HfZrO4 in Pc, Ga on Hf's site next to Ta on Hf's site, an ordered alloy, in its lowest form at each charge by DD-r2SCAN (remark: its two charges lie on unlike sites or axes; not checked against measurements) -> transition level above valence band (-1/-2) 5.80 eV, pressure coefficient of the transition level's height above the valence band (-1/-2) 35 meV/GPa, pressure coefficient of the transition level's depth below the conduction band (-1/-2) -22 meV/GPa
reaction SiCH3* → CH3* + Si* on Si-terminated NiSi2(111) precovered with 5.2 CH3 per nm², periodic surface cell of 1.15 square nanometres by rev-vdW-DF2 -> C-Si distance in the transition state (breaking bond) 2.26 Å, magnitude of the transition state's imaginary frequency (rigid slab) 289 cm-1, net Bader charge on the adsorbate in the transition state -0.10 e, zero-point correction to the forward barrier -0.06 eV
gaseous Cr(CO)5(SMe2), name: pentacarbonyl(dimethyl sulfide)chromium by ωB97X-D3(BJ) -> zero-point energy 3.322 eV
gas-phase oxidative addition Mo(EtCp)2 + HCl → MoH(EtCp)2Cl by transition-state theory with Eckart tunneling on ωB97M-V//ωB97X-D3(BJ) (remark: this method missed its lab check on rates; needs a change of spin, so may be far slower; may be far slower at low pressure) -> log10 of the reaction probability per collision (100 °C, triplet path, high-pressure limit) -5.4, log10 of the reaction probability per collision (200 °C, triplet path, high-pressure limit) -5.2, log10 of the reaction probability per collision (300 °C, triplet path, high-pressure limit) -5.0, log10 of the reaction probability per collision (400 °C, triplet path, high-pressure limit) -4.9
the reaction HBr* → Br* + H* on Mo(321) precovered with 7.2 Br per nm², 1.11 nm² cell by r2SCAN+rVV10//rev-vdW-DF2 (remark: not checked against measurements) -> reaction energy (each species adsorbed separately) -2.23 eV
bare RuAl(110), ordered monolayer of the sulfonic acid C10H5F17O3S (R-SO3H → RSO3* + ½ H2, R = 1H,1H,2H,2H-perfluorodecyl), 3.19 molecules per nm², 2 per cell by rev-vdW-DF2 (remark: this kind of calculation missed its lab check; r2SCAN+rVV10's magnetism here may be an artefact; such changes were mostly too negative) -> change in work function on coating 0.48 eV
gaseous W(iPr)Cl5, name: pentachloro(isopropyl)tungsten by binary-encounter-Bethe (BEB) theory on G0W0 levels//ωB97X-D3(BJ) (remark: not checked against measurements) -> electron-impact ionization rate coefficient (Maxwellian electrons, kT = 2 eV) 6.7e-16 m³/s, electron-impact ionization rate coefficient (Maxwellian electrons, kT = 3 eV) 6.1e-15 m³/s, electron-impact ionization rate coefficient (Maxwellian electrons, kT = 5 eV) 4.3e-14 m³/s, electron-impact ionization rate coefficient (Maxwellian electrons, kT = 10 eV) 2.3e-13 m³/s
amorphous oxide with a metal composition of In:Ga:Zn = 1:4:1, Ga atom (with a share of the trapped electrons; neighbours O at 1.87, 1.94 and 1.95 Å; nearest metal Ga at 2.46 Å; 1.35 Å from the defect) at an O vacancy (charge 0; the missing O was bonded to 3 Ga; nearest metals Ga at 1.4 Å, Ga at 1.7 Å, Ga at 2.0 Å, Ga at 3.3 Å and Ga at 3.7 Å) by HSE06 ΔSCF on r2SCAN geometries (remark: not checked against measurements; a learned potential made the glass; includes a lasting rearrangement of the glass) -> core-level Ga 2p binding-energy shift (relative to its element's mean in the defect-free film) -0.14 eV
a-InZnO (In:Zn = 2:1), O atom (bonded to 1 In and 3 Zn at 1.92 to 2.14 Å), no defects, quench #6 by r2SCAN with semicore states (remark: such values missed their lab check; a learned potential made the glass) -> quadrupole coupling C_Q of ¹⁷O 4.07 MHz
reconstructed clean monoclinic HfO2(001) after O → 2 Cl replacement at a density of 2.8 per nm², recoil ejection of HfCl from the surface, HfCl given 12.06 eV along the outward surface normal as one unit, bound by 3 Hf-O and 1 Hf-Cl bonds, Hf 2.27 Å beneath the top atom, 1.06 nm² cell, T = 0 K, one MD run, leaving fragment counted as the kicked atoms and any ligands that stayed on them, without those that detached by r2SCAN molecular dynamics (remark: may be off, as the trajectory didn't conserve energy well) -> kinetic energy of the departing fragment along the normal (at 16.26 fs) 10.40 eV, kinetic energy of the departing fragment along the normal (at 33.76 fs) 7.16 eV, kinetic energy of the departing fragment along the normal (at 57.76 fs) 3.73 eV, kinetic energy of the departing fragment along the normal (at 88.69 fs) 1.62 eV, kinetic energy of the departing fragment along the normal (at 136.01 fs) 1.62 eV, kinetic energy of the departing fragment along the normal (at 178.01 fs) 1.08 eV
quartz (SiO2) in P3_221, No. 154, C-Cu pair (C_{Si}–Cu_{i}), charge 0, C1 symmetry, local vibrational mode: the 2nd highest of 3, mainly a stretch of O-C by PBEsol at r2SCAN's lattice (remark: its lab check passed, but had no case like this) -> harmonic wavenumber 1384 cm-1
aqueous conversion of [Au(C2H6NO)(H2O)2]²⁺ (square planar, singlet, ligand bound by 1 alcohol O and 1 amine N) to [Au(C2H7NO)(OH)(H2O)2]²⁺ (square planar, singlet, ligand bound by 1 amine N, protonated at alcohol O), balanced by liquid water; ligand, in any protonation state: ethanolamine by r2SCAN-D4/SMD//B3LYP-D4 with no outer waters (remark: not checked against measurements) -> standard Gibbs energy change at 25 °C 6.8 kJ/mol